Task: estimate the DFT (PBEsol) result for CdZn2STe2 in C222 (biaxially strained by +1% in the (001) plane).
Answer: mean atomic volume 24.2 Å³ per atom